With B2GP-PLYP-D3(BJ)//ωB97X-D3(BJ), we obtain for gaseous B(CF3)3 (name: tris(trifluoromethyl)borane) (remark: not checked against measurements; the ion is at best metastable) an adiabatic ionisation energy to the rearranged cation of 10.30 eV.
With B2GP-PLYP-D3(BJ)//ωB97X-D3(BJ), we obtain for gaseous MoO(NMe2)2 (name: bis(dimethylamido)oxomolybdenum) (remark: not checked against measurements) an AIE of 6.11 eV, an EA (adiabatic) of 0.50 eV and a vertical photodetachment energy of the anion of 0.84 eV.
Calculations on gaseous Ge(SiMe3)Cl3 (name: trichloro(trimethylsilyl)germane) with PBE0-D3(BJ)//ωB97X-D3(BJ) (remark: not checked against measurements) yield an AIE of 8.96 eV, an EA (adiabatic) of 1.21 eV and a vertical photodetachment energy of the anion of 3.02 eV.
Calculations on gaseous SiHCl2 (name: dichlorosilyl radical) with r2SCAN-D4//ωB97X-D3(BJ) yield an AIE of 7.93 eV.
Calculations on gaseous Mo(CO)(CNMe) (name: carbonyl(methyl isocyanide)molybdenum) with ωB97M-V//ωB97X-D3(BJ) (remark: not checked against measurements; a ground state's spin is unsure) yield an AIE of 5.39 eV.
Calculations on gaseous CFBrI2 (name: bromofluorodiiodomethane) with PBE0-D3(BJ)//ωB97X-D3(BJ) (remark: not checked against measurements) yield an adiabatic ionisation energy to the rearranged cation of 9.10 eV, an electron affinity at the fixed neutral geometry of 1.14 eV, an EA (adiabatic) of 1.92 eV and a vertical photodetachment energy of the anion of 2.70 eV.
Calculations on gaseous BCl3(PH3) (name: trichloro(phosphine)boron) with ωB97M-V//ωB97X-D3(BJ) (remark: not checked against measurements; DFT may falsely share the charge between the ion's pieces) yield an adiabatic IE to a weakly bound cationic complex of fragments of 9.42 eV.
With ωB97M-V//ωB97X-D3(BJ), we obtain for gaseous CF3CFCF2I (remark: not checked against measurements) an adiabatic ionisation energy to the rearranged cation of 8.32 eV.
With B2GP-PLYP-D3(BJ)//ωB97X-D3(BJ), we obtain for gaseous C2F (name: fluoroethynyl radical) an AIE of 11.19 eV and an EA (adiabatic) of 3.22 eV.
With B2GP-PLYP-D3(BJ)//ωB97X-D3(BJ), we obtain for gaseous LaCp (name: (cyclopentadienyl)lanthanum) (remark: not checked against measurements; a ground state's spin is unsure) an AIE of 4.83 eV.
Calculations on gaseous WI6 (name: tungsten hexaiodide) with ωB97M-V//ωB97X-D3(BJ) (remark: not checked against measurements; far from the other functionals; the neutral has a lower form) yield an adiabatic ionisation energy to the rearranged cation of 7.05 eV and an EA (adiabatic) of 4.68 eV.
Calculations on gaseous Ta(NtBu) (name: (tert-butylimido)tantalum) with CCSD(T)//ωB97X-D3(BJ) (remark: not checked against measurements; a ground state's spin is unsure) yield an AIE of 6.97 eV.
Calculations on gaseous V(O)H2 (name: dihydridooxovanadium) with ωB97M-V//ωB97X-D3(BJ) (remark: not checked against measurements) yield an adiabatic ionisation energy to the rearranged cation of 7.34 eV, an electron affinity at the fixed neutral geometry of 1.17 eV, an EA (adiabatic) of 2.05 eV and a vertical photodetachment energy of the anion of 2.31 eV.
Calculations on gaseous ZnEt(NHMe2) (name: (dimethylamine)(ethyl)zinc) with ωB97M-V//ωB97X-D3(BJ) (remark: not checked against measurements) yield an AIE of 4.69 eV.
Calculations on gaseous Ti(OH) (name: hydroxotitanium) with r2SCAN-D4//ωB97X-D3(BJ) (remark: not checked against measurements; a ground state's spin is unsure; an electronic state is unsure) yield an AIE of 6.43 eV.
Calculations on gaseous TiCl3Br (name: bromotrichlorotitanium) with CCSD(T)//ωB97X-D3(BJ) (remark: not checked against measurements) yield an AIE of 10.86 eV.
Calculations on gaseous SF5Br (name: bromopentafluorosulfur) with ωB97M-V//ωB97X-D3(BJ) yield an AIE of 10.97 eV.
Calculations on gaseous IrF3(NH2) (name: amidotrifluoroiridium) with ωB97M-V//ωB97X-D3(BJ) (remark: not checked against measurements; a ground state's spin is unsure; spin-contaminated) yield an AIE of 10.34 eV.
With B2GP-PLYP-D3(BJ)//ωB97X-D3(BJ), we obtain for gaseous GaF2Br (name: bromodifluorogallium) (remark: not checked against measurements) an AIE of 11.33 eV, an electron affinity at the fixed neutral geometry of 0.62 eV, an EA (adiabatic) of 1.86 eV and a vertical photodetachment energy of the anion of 3.16 eV.
With PBE0-D3(BJ)//ωB97X-D3(BJ), we obtain for gaseous TaCl5(SMe2) (name: pentachloro(dimethyl sulfide)tantalum) (remark: not checked against measurements; DFT may falsely share the charge between the ion's pieces) an adiabatic IE to a weakly bound cationic complex of fragments of 8.76 eV.
With ωB97M-V//ωB97X-D3(BJ), we obtain for gaseous MoF4(SH) (name: tetrafluoro(sulfanyl)molybdenum) (remark: not checked against measurements) an AIE of 9.81 eV.
With r2SCAN-D4//ωB97X-D3(BJ), we obtain for gaseous HC3N (name: cyanoacetylene) an AIE of 11.17 eV.
With ωB97M-V//ωB97X-D3(BJ), we obtain for gaseous YF3 (name: yttrium trifluoride) an AIE of 12.32 eV.
Calculations on gaseous Mo(OMe) (name: methoxomolybdenum) with r2SCAN-D4//ωB97X-D3(BJ) (remark: not checked against measurements) yield an AIE of 7.18 eV, an electron affinity at the fixed neutral geometry of 0.42 eV, an EA (adiabatic) of 0.48 eV and a vertical photodetachment energy of the anion of 0.49 eV.